Q: What does DD-PBE0 on HSE06 geometries give for a Cu–Mg defect pair (Cu_i–Mg_Hf) in monoclinic hafnium oxide [P21/c] (charge +2, spin 1/2, about C1 symmetry, nucleus: Hf with 7 O at 2.06 to 2.18 Å, 2.17 Å from the atom with the most spin) (remark: hardly checked against measurements for such a metal; the isotropic part lacks core polarization)?
A: The ¹⁷⁷Hf isotropic hyperfine parameter a_iso is -16.9 MHz and the ¹⁷⁷Hf anisotropic hyperfine parameter b (A∥ = a + 2b) is -0.70 MHz.

Task: estimate the r2SCAN+rVV10 result for a free-standing (100) slab of antipolar orthorhombic (Pbca) Hf0.5Zr0.5O2 with 6 cation layers (indexed with a = 10.0 Å, b = 5.2 Å, c = 5.1 Å, alternating Hf/Zr layers, coverage of 2 NH3 per 27 Å² surface cell on each side) (remark: not checked against measurements).
Answer: cation layer 1 effective coordination number (layers numbered from the surface, mean of top and bottom) 6.6, cation layer 2 effective coordination number (layers numbered from the surface, mean of top and bottom) 6.8 and cation layer 3 effective coordination number (layers numbered from the surface, mean of top and bottom) 6.9

Q: What does optB88-vdW//rev-vdW-DF2 give for the surface reaction H2O(ads) + Cl(ads) → HCl(ads) + OH(ads) on Ru(0001) bearing 5.9 preadsorbed Cl per nm² (slab cell with a surface area of 1.02 nm²) (remark: not checked against measurements)?
A: The ΔE_rxn (species adsorbed separately) is 1.22 eV.

Task: estimate the HSE06 on r2SCAN+rVV10 geometries result for the polar Pca2₁ phase of HfO2 with 6.25 cat.% Lu and compensating vacancies on 1.56% of O sites ((111) layer under equibiaxial strain of 0%, one Hf30Lu2O63 special quasi-random cell, domain-wall-free switching through Pbcm with oxygen displaced across the cation layers) (remark: not checked against measurements).
Answer: polarization switching barrier 195.7 meV per formula unit

Task: estimate the HSE06 result for substitutional N on the O site plus added F near the a-SiO2/a-InGaZnO4 heterointerface (interface model 2) (3.5 Å into the a-InGaZnO4 from interface 1) (remark: one site in one model; one charge is only metastable; the glass itself may hold the carrier; includes a wider rearrangement of the stack; an unsure charge correction; this method missed its lab check).
Answer: E(+5/+4) − E_V, with E_V of amorphous InGaZnO4 -0.36 eV and E(+4/+3) − E_V, with E_V of amorphous InGaZnO4 3.16 eV

Q: What does HSE06 on r2SCAN geometries give for an O atom (bonded to 3 In; 3.19 Å from the defect) at interstitial H (charge +1; as a hydroxyl; nearest metals Ga at 2.5 Å, In at 2.6 Å, Ga at 2.6 Å, In at 2.7 Å and In at 2.8 Å) in amorphous In-Ga-Zn-O (In:Ga:Zn = 3:2:1) (remark: such values missed their lab check; a learned potential made the glass)?
A: The ¹⁷O quadrupolar coupling constant C_Q is 5.22 MHz.

Task: estimate the HSE06-D3(BJ)//r2SCAN+rVV10 result for the reaction SiH2CH3* + H* → SiH2* + CH4(g) (elimination from an adsorbed fragment; the group's CH3 leaves with the other site's H) at two neighbouring rebonded atoms at a step's foot (Si-SiH2CH3 and Si-H) on otherwise H-covered Si(001)-(2×1) with SB steps (rebonded) (in-plane supercell area 4.73 nm²) (remark: not checked against measurements; other bonds change too; the path's product lies well above the lowest).
Answer: reverse activation energy from the adsorbed products 1.84 eV

Q: What does rev-vdW-DF2 give for the reaction Ni(PF3)4(g) → Ni(s) + 4 PF3(g) (remark: this method missed its lab check, putting depositions too far uphill)?
A: The Δ_rG at 200 °C, p_i = 1 bar for every gas is -0.65 eV, the Δ_rG at 300 °C, p_i = 1 bar for every gas is -1.13 eV and the Δ_rG at 400 °C, p_i = 1 bar for every gas is -1.60 eV.